* nickel at the [1-10] tilt Σ11 (113) symmetric coincidence-site-lattice grain boundary in FCC Rh, areal solute density 1/0.84 nm⁻²: RPBE (remark: the same calculation in r2SCAN missed its lab check) lowest segregation energy, referenced to a substitutional site in bulk Rh (negative values favour segregation) -0.08 eV